[HSE06 hybrid DFT] Y2ScIrGa3Sn2 in No. 38: calculated bandgap = 0.00 eV